With ωB97X-D3(BJ), we obtain for the metathesis reaction WO2Cl2 + SiH2I2 → WO2ClI + SiH2ClI in the gas phase a length of the newly formed W–I bond in the first product of 2.58 angstrom, a W–I Mayer bond order in the first product (new bond) of 1.13, a Hirshfeld charge q(W) in the first product of 0.70 e, a r(Si–Cl) for the bond formed in the second product of 2.04 angstrom, a Si–Cl Mayer bond order in the second product (new bond) of 1.18 and a partial atomic charge of silicon in the second product (Hirshfeld method) of 0.30 e.